WLu6O12 [R-3, no. 148] | mTASK | theoretical maximum gap around the Fermi energy: 3.508 eV | theoretical HOMO-LUMO gap: 3.508 eV